{"formula": "Ni3P", "sg": "Cmcm", "case": "(001) surface, 6.6 Å film", "xc": "LDA", "vacuum work function [eV]": 4.34}
{"formula": "double perovskite Ba₂LiOsO₆", "case": "neutral Li on the Os site, 40 atoms per supercell, pure elements as reference", "xc": "r2SCAN", "remark": "doubtful: two programs disagree under PBEsol", "energy of formation [eV]": 7.60}
{"formula": "(010) In₃P₂As surface", "sg": "Cc", "case": "12.6 Å thick layer", "xc": "r2SCAN", "ionisation energy [eV]": 5.30}
{"formula": "Ti₂MoP₂", "sg": "P4/mbm", "xc": "r2SCAN", "formation energy [eV per atom]": -1.03}
{"formula": "BeHg2ZnSeTe3", "sg": "Pm", "xc": "PBEsol", "formation energy [eV per atom]": -0.27}
{"formula": "(101̄0) MgCu₂ surface", "sg": "P6₃/mmc", "case": "12.8 Å thick layer", "xc": "MS-PBEl", "DOS within ~0.2 eV of EF [states/eV per atom]": 0.370}
{"formula": "CaF2", "sg": "Fm-3m", "case": "Ta substituting for Ca, 1 in 8", "xc": "r2SCAN", "net spin magnetization integrated over the cell [μ_B]": 1.074, "largest single-site spin moment (m_max) [μ_B]": 0.692}
{"formula": "(110) ordered In₀.₅Al₀.₅As₀.₅Sb₀.₅ surface", "sg": "Pmn2₁", "case": "7.5 Å thick layer", "xc": "SCAN", "electron affinity χ [eV]": 3.81}
{"formula": "zinc-blende TiC", "sg": "F-43m", "case": "neutral Ti vacancy, 54-atom cell", "xc": "r2SCAN", "mean radial shift ⟨Δr⟩ of the defect's first neighbours (negative if inward) [Å]": 0.258, "maximum change in position of a host atom [Å]": 0.258}
{"formula": "LiCa₂RuO₆", "sg": "P2₁/c", "case": "neutral missing Li atom, simulation box of 40 atoms", "xc": "PBEsol+DMFT", "largest persistent d-electron local moment in the paramagnet [μ_B]": 0.408, "largest unscreened (instantaneous) d-shell local moment [μ_B]": 1.729}
{"formula": "BaC₂ (barium carbide)", "sg": "C2/c", "case": "(010) surface, 9.4 Å thick layer", "xc": "HSE06", "ionisation energy [eV]": 4.81}
{"formula": "(010) CdSn₅Se₆ surface", "sg": "C2/m", "case": "18.8 Å thick layer", "xc": "TM", "electron affinity χ [eV]": 4.33}
{"formula": "PdSn", "sg": "P63/mmc", "case": "(10-10) surface, 7.1 Å film", "xc": "optB88-vdW", "calculated band gap [eV]": 0.00, "observed": "bulk PdSn (B31, Pnma): band gap = 0 eV (a metal, no gap)"}
{"formula": "NpFe2Ge2", "sg": "I4/mmm", "case": "(100) surface, 4.0 Å film", "xc": "TASK", "remark": "doubtful", "vacuum work function [eV]": 4.26}
{"formula": "HfTaS2Se2", "sg": "Cm", "case": "sheet, 2 layers", "xc": "HSEsol", "remark": "doubtful", "vacuum work function [eV]": 5.00}
{"formula": "BaCuAg₂In", "sg": "I4mm", "xc": "r2SCAN", "DOS within ~0.4 eV of EF [states/eV per atom]": 0.479}
{"formula": "Al₂BAs₃", "sg": "Imm2", "case": "neutral B interstitial, 30 atoms per supercell, pure elements as reference", "xc": "r2SCAN", "energy of formation [eV]": 2.27}
{"formula": "(101) Nb₅Cr₄Fe surface", "sg": "P4/mmm", "case": "9.0 Å thick layer", "xc": "HSE06", "DOS within ~0.2 eV of EF [states/eV per atom]": 0.566, "degree of spin polarisation around EF [%]": -28.83, "largest single-site spin moment (m_max) [μ_B]": 3.826}
{"formula": "(100) KNaGdTaO₅ surface", "sg": "P4/nmm", "case": "5.6 Å thick layer", "xc": "HISS", "electron affinity χ [eV]": 1.74}
{"formula": "(010) Mg₃Pd₃Ga₂ surface", "sg": "Cmcm", "case": "9.9 Å thick layer", "xc": "PET-OMAD-S (machine-learned potential)", "surface energy σ [J m-2]": 1.00}
{"formula": "Ti2FePtSb2", "sg": "I-42d", "case": "(110) surface, 6.4 Å film", "xc": "r2SCAN", "surface energy σ [J m-2]": 1.71}
{"formula": "LaMn₂SiN", "sg": "Cmcm", "xc": "HSE03", "remark": "not the ground state", "largest single-site spin moment (m_max) [μ_B]": 3.014}
{"formula": "La2MoO6", "sg": "P21/c", "case": "V substituting for Mo, 1 in 4", "xc": "HSE06", "substitutional energy [eV]": 0.92}
{"formula": "BaMgPt₂Al", "sg": "I4̄m2", "case": "Fe substituting for Pt, site fraction 1/10", "xc": "PBEsol", "substitutional energy [eV]": 2.98}